| crystal | symmetry | functional | V/N [Å3/atom] |
|---|---|---|---|
| PdGaAl | I4mm | r2SCAN | 15.0 |
| MoRu2 | C2/m | r2SCAN | 14.2 |
| Mg2CuGa2 | C2/m | r2SCAN | 17.5 |
| C18H14Cl2OTi | P-1 | r²SCAN+rVV10 | 10.8 |
| Ti12CoZn3 intermetallic | P4/mmm | r2SCAN | 15.9 |
| Ti6Ir2In intermetallic | C2/m | r2SCAN | 16.3 |
| As2BiLa4Te | P2/m | r²SCAN+rVV10 | 32.1 |
| TmNi2Ge2 (thulium nickel germanide) | I4/mmm | r2SCAN | 15.5 |
| C10H10Br2N6O2Zn | P21/m | r²SCAN+rVV10 | 11.1 |
| FrSb2 (francium antimonide) | C2/m | r²SCAN+rVV10 | 44.4 |
| Sr3Ag3Al intermetallic | C2/m | r2SCAN | 29.1 |
| Ta3MoS6 | P6322 | r2SCAN | 17.7 |